DFT results

compound  space group  system  method  result
manganese gallium aluminum selenide (MnGaAlSe₄)  #160  two-dimensional structure, 1 layer  vdW-DF-C09  density of states within about 0.2 eV of the Fermi energy 0.263 states/eV per atom; spin polarization around the Fermi energy 24.09 %; maximum local spin moment 4.226 μ_B
Cd₂Zn₈Te₅SSe₄  #6  -  DFT-LDA  reciprocal of the direction-averaged inverse hole effective mass 0.220 m₀; mixing energy relative to CdZn₄S₃Se₂ and CdZn₄Te₃Se₂ in the Cm structure -0.618 meV/atom
barium strontium titanium oxide (Ba₂SrTi₃O₉)  #99  -  DFT (PBEsol)  theoretical largest Eg near the Fermi energy 1.779 eV; theoretical energy separation between the highest filled and lowest empty states 1.779 eV
nickel ditelluride (NiTe₂)  -  (101̄0)-oriented slab, about 10 Å thick, with P for the outermost Te  DFT (PBEsol)  average nearest-neighbor distance ⟨dNN⟩ 2.374 Å; thickness excluding van der Waals radii 7.769 Å; distance from a substituent to the closest unsubstituted atom of the slab 2.180 Å